Calculations on thermal atomic layer deposition of Al3Ta on Al-terminated Al3Ta(110) using TaI5 followed by Al(CH3CH(CH2)CH3)3 (doses: 10 Pa for 2 s then 100 Pa for 10 s, with 5 s purges) with a mean-field microkinetic model on RPBE//rev-vdW-DF2 (worse than guessing on published processes) (remark: this model missed its lab check; growth from the precursor alone may be false; saturation is unsure, as dense layers rebuild the surface; no growth of Al3Ta; that may be false, as this functional puts deposition too far uphill) yield a net growth per cycle (GPC) of Al at 100 °C of 0.00 atoms/nm², a net growth per cycle (GPC) of Ta at 100 °C of 0.00 atoms/nm², a net growth per cycle (GPC) of Al at 200 °C of 0.00 atoms/nm², a net growth per cycle (GPC) of Ta at 200 °C of 0.00 atoms/nm², a net growth per cycle (GPC) of Al at 300 °C of 0.00 atoms/nm² and a net growth per cycle (GPC) of Ta at 300 °C of 0.00 atoms/nm².
With HSE06 (partly with r²SCAN force constants) + T-matrix and Boltzmann transport, we obtain for interstitial Na in α-Al2O3 (R-3c) (charge +1, no free-carrier scattering, 1e20 defects/cm³, averaged over directions) (remark: the same calculation in r2SCAN missed its lab check on dopants that give free carriers; the defect's scattering is probably a little low) a κL at 200 K of 58.2 W/mK, a κL at 400 K of 23.1 W/mK and a κL at 600 K of 15.2 W/mK.
Calculations on the gas-phase dissociative electron attachment e⁻ + P(iPr)Cl2 → PCl2⁻ + iPr with ωB97M-V//ωB97X-D3(BJ) (remark: not checked against measurements) yield a thermodynamic threshold energy at 0 K of 1.21 eV.
Calculations on N at an interstitial site (N(i)) in Si (silicon) (most stable geometry for each charge state) with HSE06 yield a min eig(Pij), elastic dipole tensor, q = -1, EF − E_VBM = 0 (positive for expansion) of 0.5 eV, a P2 (principal elastic dipole components ordered P1 ≤ P2 ≤ P3, positive = expansive), q = -1, EF = E_VBM of 0.6 eV and a largest elastic dipole eigenvalue at charge -1, Fermi energy at the valence-band maximum (positive if the lattice expands) of 17.6 eV.
Calculations on an O-site vacancy (VO) in HfO2 (hafnium oxide) (Pca2_1) (charge -1, spin 1/2, on the O site with 4 Hf at a mean 2.18 Å, about C1 symmetry, nucleus: O with 3 Hf at 2.04 to 2.13 Å, 4.41 Å from the atom with the most spin) with HSE06 (remark: the electron may be partly the host's own) yield a l = 1 component of the spin population in the atom's PAW sphere of 0.007 electrons.
Calculations on the ligand transfer F* + HCl → Cl* + HF, which hands Cl to a top Al atom (originally bonded to 5 F) on α-AlF3(11-20) surface (1.39 nm² surface cell) with transition-state theory on r²SCAN+rVV10 (remark: this method missed its lab check on barriers; a lower path may exist; the products lie above the transition state) yield a common logarithm of the elementary-step rate constant in s⁻¹ at 150 °C, referenced to the adsorbed state of 8.1, a common logarithm of the elementary-step rate constant in s⁻¹ at 250 °C, referenced to the adsorbed state of 9.1 and a common logarithm of the elementary-step rate constant in s⁻¹ at 350 °C, referenced to the adsorbed state of 9.7.
With r²SCAN+rVV10, we obtain for polar orthorhombic Hf0.5Zr0.5O2 (space group 29) with cation-site Ba at 3.12% and compensating O vacancies on 1.56% of the O sublattice ((001) film, 0% biaxial strain, one Zr16Hf15BaO63 SQS) an effective coordination number around Ba of 7.0, a mean bond length around Ba of 2.596 Å, an effective coordination number around Hf of 6.7, a mean bond length around Hf of 2.129 Å, an effective coordination number around Zr of 6.6 and a mean bond length around Zr of 2.144 Å.
Calculations on Cl on O's site in amorphous In-Ga oxide (In:Ga = 3:1) (charge +1, as a chloride ion, with Cl bonded to Ga at 2.33 Å, In at 2.66 Å, In at 2.67 Å) with r2SCAN (remark: a learned potential made the glass) yield a maximum harmonic wavenumber ν̃_max of the defect atoms, host held fixed of 272 cm^-1 and a Bader effective charge of that Cl of -0.68 e.
Calculations on the gas-phase reaction Al(CH3)2Cl + HI → Al(CH3)ClI + CH4 with r²SCAN-D4//ωB97X-D3(BJ) yield an enthalpy of reaction at 298 K of -146.5 kJ mol⁻¹.
Calculations on a (110)-oriented rock-salt SrO/BaO superlattice (2 and 1 cation planes in turn, stress-free, space group Immm, pseudocubic axes a ≤ b) with r²SCAN+rVV10 (remark: this method missed its lab check) yield a soft-mode frequency ωs in the a direction of 77 cm^-1, a frequency of the b-polarised soft phonon of 77 cm^-1, a soft-mode frequency (E ∥ c) of 149 cm^-1, an a-axis soft-mode contribution normalized to the a-axis ionic dielectric constant of 0.22, a Δε_soft/ε_ion along b of 0.22 and a relative weight of the soft mode in the phonon part of the permittivity (E ∥ c) of 0.88.
With HSE06 on r²SCAN geometries, we obtain for an O atom (bonded to 1 In, 1 Ga and 1 Zn at 1.82 to 2.07 Å) (the lower in coupling of 2 such) in low-density amorphous InGaZnO4 (4.75 g/cm³) (defect-free, melt-quenched sample 6) (remark: such values missed their lab check; a learned potential made the glass) a C_Q (e²qQ/h) of ¹⁷O of 4.84 MHz.
With r2SCAN, we obtain for O-vacancy defect near the interface between Al2O3 and Si(001) (5.4 Å into the amorphous Al2O3 from interface 1, the upper (001) face of Si against Al2O3, at a site bonded to 4 Al, Fermi level at the VBM of Si, against O2 molecules) (remark: one site in one model; not converged with the cell's size; a lower structure may be missing; not checked against measurements) a defect formation energy E_f for q = +2 of 4.08 eV.